crystal  symmetry  system  method  remark  result
monoclinic HfO2  P2_1/c  v_O-Sn_Hf, O site surrounded by 3 Hf atoms averaging 2.08 Å away, m_tot(q = 0) = 0 μB, m_tot(q = -1) = 1 μB  r²SCAN  from an extrapolated curve; such values missed their lab check  Franck–Condon shift dFC in charge state -1, from the geometry of charge state 0 0.89 eV; SHR in charge state -1, from the geometry of charge state 0 29
gaseous Ti(iPr)(OMe)3  -  name: isopropyltrimethoxotitanium  binary-encounter-Bethe (BEB) theory on Hartree-Fock orbitals with an ωB97M-V threshold  not checked against measurements; Hartree-Fock's electronic state may differ from DFT's  rate coefficient for ionization by electron impact (Maxwell–Boltzmann distribution, k_BT_e = 2 eV) 5.2e-16 m³/s; rate coefficient for ionization by electron impact (Maxwell–Boltzmann distribution, k_BT_e = 3 eV) 4e-15 m³/s; rate coefficient for ionization by electron impact (Maxwell–Boltzmann distribution, k_BT_e = 5 eV) 2.7e-14 m³/s; rate coefficient for ionization by electron impact (Maxwell–Boltzmann distribution, k_BT_e = 10 eV) 1.5e-13 m³/s